First-principles data

baddeleyite-type HfO$_{2}$, pair made of F at the O position and Y at the Hf position (FO–YHf) | HSE06 (remark: at or just beyond a band edge in HSE06) | transition level ε(2-/1-) measured from the VBM 5.79 eV | transition level ε(2-/1-) measured down from the CBM -0.10 eV
molybdenite (MoS$_{2}$) [P6$_{3}$/mmc], pair made of F at the S position and a vacancy on the Mo sublattice (FS–VMo) | HSE06 (remark: F_S–v_Mo(-3) may not be converged; at or just beyond a band edge in HSE06) | transition level ε(3-/2-) measured from the VBM 1.45 eV | transition level ε(3-/2-) measured down from the CBM -0.01 eV
ZnO [F-43m], N on O's site | HSE06 | transition level ε(0/1+) measured from the VBM 0.22 eV | transition level ε(0/1+) measured down from the CBM 2.18 eV | transition level ε(1-/0) measured from the VBM 1.49 eV | transition level ε(1-/0) measured down from the CBM 0.91 eV [measured: ZnO (P63mc): defect level above the valence band 1.6 eV (for N, deep acceptor, (0/-1) transition, N on O site, photo-EPR), defect level above the valence band 180 meV (for N, acceptor, photoluminescence)]
pyrite-type MgTe2 [Pa-3], I on Te's site | HSE06 | transition level ε(0/1+) measured from the VBM 0.51 eV | transition level ε(0/1+) measured down from the CBM 1.31 eV | transition level ε(1-/0) measured from the VBM 1.09 eV | transition level ε(1-/0) measured down from the CBM 0.73 eV